With HSE06, we obtain for an O vacancy with added 2 H near the interface of amorphous SiO2 on amorphous InGaZnO4 (0.8 Å into the amorphous InGaZnO4 from interface 1) (remark: one site in one model; the passivant doesn't stay bonded at the defect) a net magnetic moment (spin only) in charge state +2 of 0.00 μB.
Calculations on interstitial H near the interface of SiO2 on GaN(1-100) (5.7 Å into the GaN from interface 1, bonded to 1 Ga + 1 N at charge +1, bonded to 3 Ga at charge -1) with HSE06 (remark: one site in one model) yield a net magnetic moment (spin only) in charge state +1 of 0.00 μB, a minimum bond length at the H atom (H–N bond), charge state +1 of 1.011 Å and an atomic charge of H in the intrinsic atomic orbital basis, charge state +1 of 0.24 e.
With HSE06, we obtain for a Si vacancy near the interface of Si3N4 on Si(001) (3.8 Å into the Si from interface 2, at a site bonded to 4 Si) (remark: one site in one model) a net magnetic moment (spin only) in charge state +2 of 0.00 μB and a shortest Si-Si distance across the vacancy in charge state +2 of 2.61 Å.
Calculations on O on Te's site in free-standing monolayer 2H-WTe2 with HSE06 (remark: such sites, shapes and spins missed their lab check) yield a M_tot (spin only, q = 0) of 0.0 μB, a nearest-neighbor O–W distance in charge state 0 of 2.06 Å, an O Bader charge, charge state 0 of -1.19 e, a M_tot (spin only, q = -1) of 1 μB, a nearest-neighbor O–W distance in charge state -1 of 2.05 Å and an O Bader charge, charge state -1 of -1.18 e.
With HSE06, we obtain for H interstitial near the amorphous Al2O3/amorphous InGa3Zn2O8 interface (5.7 Å into the amorphous Al2O3 from interface 2, bonded to 1 O at charge +1, bonded to 2 Al at charge -1) (remark: one site in one model) a net magnetic moment (spin only) in charge state 0 of 1 μB, an atomic charge of H in the intrinsic atomic orbital basis, charge state 0 of 0.07 e and a highest Hirshfeld atomic spin density, on H, q = 0 of 0.62 μB.
With HSE06, we obtain for an O_3≡Si• defect near the SiO2/Si(001) interface (model 2) (2.6 Å into the amorphous SiO2 from interface 1) (remark: one site in one model) a net magnetic moment (spin only) in charge state 0 of 1 μB, a minimum bond length at the Si atom (Si–O bond), charge state 0 of 1.615 Å, an atomic charge of Si in the intrinsic atomic orbital basis, charge state 0 of 1.39 e and a highest Hirshfeld atomic spin density, on Si, q = 0 of 0.69 μB.
With HSE06, we obtain for Zn on Mo's site in free-standing monolayer 2H-MoS2 (remark: the spin is unsure; such sites, shapes and spins missed their lab check) a M_tot (spin only, q = 0) of 2 μB and a M_tot (spin only, q = -1) of 3 μB.
Calculations on V_O plus 2 N replacing 2 neighboring O, near the a-Al2O3/a-InGaZn4O7 heterointerface (0.1 Å into the amorphous Al2O3 from interface 1) with HSE06 (remark: one site in one model; the defect moves or rebonds away from this site) yield a net magnetic moment (spin only) in charge state +4 of 0.00 μB.